Q: What does r2SCAN meta-GGA give for carbon at the Σ5 (310)[001] symmetric tilt grain boundary in fcc gold (lowest-energy interstitial site, one solute atom per 0.54 nm²) (remark: this method missed its lab check)?
A: The solute trapping energy relative to an interstitial site in bulk Au, negative if trapped is -0.88 eV.